First-principles data

We ran r2SCAN+rVV10 on the etch step (*Si)2SiF2 + HF(g) + H2O(g) → (*Si)SiF3 + *SiH + H2O(g) (HF breaking the Si-Si back bond, with H2O as the proton's relay; once the site has reacted with 1 HF) on H-covered Si0.5Ge0.5(100) surface (2×1, 1 H on each dimer atom) (reactant geometry at Si: r(Si–F) = 1.60, 1.61 Å and r(Si–Si) = 2.34, 2.35 Å, scissile bond 2.35 Å, A_cell = 1.22 nm²) (remark: its k-points omit Γ, so the gap may be too wide; one random arrangement of the alloy) and found that its highest occupied level of the slab relative to the vacuum level before reaction is -5.23 eV, its lowest unoccupied level of the slab relative to the vacuum level before reaction is -3.52 eV and its highest occupied energy level of the slab relative to vacuum after the reaction step and removal of any gaseous product is -5.35 eV.